LAK on r2SCAN geometries gives an O atom (bonded to 3 In and 1 Zn at 2.01 to 2.27 Å) in amorphous In-Zn-O with In:Zn = 5:1 (defect-free quenched configuration #2) (remark: such values missed their lab check; a learned potential made the glass) a ¹⁷O quadrupolar coupling constant C_Q of 4.87 MHz.

DFT (r2SCAN) gives an In atom (bonded to 5 O; 2.14 Å from the defect) at an O vacancy holding one H (charge -1; as H on metal; the missing O was bonded to 2 In and 1 Ga; nearest metals In at 1.7 Å, In at 1.8 Å, In at 2.1 Å, In at 3.0 Å and In at 3.6 Å) in amorphous In-Ga-Zn oxide (In:Ga:Zn = 4:1:1) (remark: not checked against measurements; a learned potential made the glass; it may ionize in a larger cell; metals trap two of the electrons, and in HSE06 such forms are almost never as stable as charge +1; without the cell's charged background, about 0.2 eV higher per unit of positive charge; with the core hole its sign may differ) an initial-state ΔBE(In 1s) vs. the In mean in the defect-free film of 0.38 eV and an initial-state indium 1s core-electron binding energy minus that of the same atom without the defect of 0.08 eV.

r2SCAN+rVV10 on rev-vdW-DF2 geometries gives single V adatom on a free-standing pristine 1H-NbS2 monolayer (remark: this method missed its lab check; noisy, as this method makes the sheet falsely magnetic) an E_sheet + E_free atom − E_sheet+atom at the most stable site of 4.88 eV and a saddle-point energy for permeation relative to the free atom of -1.88 eV.

hybrid DFT (HSE06) predicts that the B–H complex (B_Si–H_i) in beta-Si3N4 (lowest-energy structure taken separately for each charge) (remark: the pair may not be bound; it may have changed its form; not checked against measurements) has a defect level E(0/-2) − Ev, (001) biaxial strain of -2% of 4.236 eV and a defect level E(0/-2) − Ev, (001) biaxial strain of +2% of 4.087 eV.

DFT (r2SCAN) gives the Zn–vacancy pair (ZnCu–VCu) in Cu (#225) (in the most stable geometry along its diffusion pathway) (remark: a rival form or path lies close; the same calculation in PBEsol missed its lab check) a lowest principal value of the force dipole tensor (positive when it dilates the crystal) of -2.5 eV, a middle principal value of the elastic dipole tensor Pij (positive = expands the crystal) of -2.1 eV and a highest principal component of the elastic dipole tensor, P_max (positive for expansion of the host) of -1.8 eV.

ωB97M-V//PBE0-D3(BJ) predicts that the gas-phase reaction GaPhCl2 → GaCl2 + Ph (remark: not checked against measurements) has a bond strength as the dissociation enthalpy at T = 298 K of 359.3 kJ mol⁻¹, a ΔrG (298 K, 1 bar) of 304 kJ mol⁻¹, a ΔrG (500 K, 1 bar) of 264 kJ mol⁻¹ and a ΔrG (700 K, 1 bar) of 225 kJ mol⁻¹.

LDA on r2SCAN+rVV10 geometries predicts that a (110) slab in vacuum with 10 cation layers cleaved from bulk rock-salt MgO (space group Fm-3m) (2 by 2 cell, top and bottom faces each with 2 × (O removed, NH put in its place) per 50 Å² cell) (remark: not checked against measurements) has a surface energy σ (mean of both faces, relative to the crystal and free NH3 and H2O at 0 K) of 3.30 J m⁻², an energy relative to the bulk rock salt (Fm-3m) phase and free NH3 and H2O at 0 K of 510.3 meV per cation and an energy per O-to-NH exchange on the clean film by reaction with NH3 and loss of H2O (products minus reactants) of 1.156 eV.

hybrid DFT (HSE06) gives an O vacancy that has trapped two H in amorphous In–Ga–Zn oxide of composition In:Ga:Zn = 3:1:2 (average over sites) (remark: a learned potential made the glass; not checked against measurements; in r2SCAN it would probably ionise first at some sites; a larger cell would probably lower r2SCAN's barrier at some sites) a lowest single-hop energy barrier to rearrangement of two cation-bound H into one cation-bound H and an OH group at net charge 0 of 1.15 eV.

DFT (r2SCAN) gives the Mo-terminated A15 Mo3Si(001) / 7 Cl atoms per nm² / Mo2Si-terminated A15 Mo3Si(001) junction (stacking from bottom to top, close-packed rows parallel) (remark: an idealized interface; a lower structure may exist) a mean net atomic charge of interlayer Cl (Bader analysis) of -0.64 e, a nearest-neighbor Cl-Si distance (shortest) of 3.13 Å and a nearest-neighbor Cl-Mo distance (shortest) of 2.36 Å.

rev-vdW-DF2 gives Cu in place of one Ru atom 4.6 Å below the Ru(10-10) surface (remark: this method missed its lab check on pure metals) an E_sub (Cu replacing Ru, solid Cu and Ru as references) of 0.85 eV.

In the lab, GaN (P63mc) shows a defect level above the valence band of 0.4 eV (for Zn, acceptor, -/0, Ga site, photoluminescence) and a defect level above the valence band of 370 meV, or 0.37 eV (for Zn, acceptor). HISS gives substitutional Zn on the Ga site (ZnGa) in wurtzite GaN (#186) (total spin moment of 1 μB in the 0 charge state and 0 μB in the -1 charge state) (remark: this method missed its lab check) a transition level ε(0/-) measured from the VBM of 0.65 eV and a transition level ε(0/-) measured down from the CBM of 3.41 eV.

ωB97M-V//ωB97X-D3(BJ) predicts that gaseous LiCl (name: lithium chloride) has an adiabatic electron affinity (AEA) of 0.43 eV.